Crystal & Space group & System & Theory & Remark & Surface energy [J/m²] \\
\hline
orthorhombic Fe1 S1 Se1 & Pmn2$_{1}$ & (100) facet, film 3.5 angstroms in thickness & DFT (PBEsol) & doubtful & 1.1 \\
NiO & P42/mmc & (101) surface, 12.1 Å film & rigid-ion Morse (force field) & - & 0.9 \\
orthorhombic Hg2 Te3 Zn1 & Imm2 & (010) facet, film 20.6 angstroms in thickness & PBE+D3 & - & 0.3 \\
trigonal Al3 Cu2 Ni1 & P$\bar{3}$m1 & (10$\bar{1}$0) facet, film 3.6 angstroms in thickness & DFT (PBEsol) & - & 1.7 \\
monoclinic Hf1 O4 Sn1 & P2$_{1}$/c & (010) facet, film 9.6 angstroms in thickness & DFT (PBE) & doubtful: it includes the strain energy of another functional's geometry & 1.2 \\
MgZnO2 & P-6m2 & (11-20) surface, 5.3 Å film & DFT (PBE) & - & 1.1 \\
cubic NiSi$_{2}$ (nickel disilicide) & Fm$\bar{3}$m & (111) facet, film 9.3 angstroms in thickness & r2SCAN meta-GGA & - & 1.1 \\
monoclinic Bi2 In2 Ni3 & C2/m & (001) facet, film 10.2 angstroms in thickness & PET-OMat-S (machine-learned potential) & - & 0.7 \\
tetragonal BaWO$_{4}$ (barium tungsten oxide) & I4$_{1}$/amd & (110) facet, film 5.7 angstroms in thickness & PET-OMat-S (machine-learned potential) & - & 0.4 \\
behierite (BTaO$_{4}$) & - & (110) facet, film 4.4 angstroms in thickness & PET-OMAD-S (machine-learned potential) & - & 1.7 \\
C40 niobium disilicide & - & (0001) facet, film 11.0 angstroms in thickness & r2SCAN meta-GGA & doubtful: it includes the strain energy of another functional's geometry & 2.4 \\
Li3Sb & Pm-3m & (111) surface, 11.8 Å film & MACE-MPA-0 (machine-learned potential) & - & 0.4 \\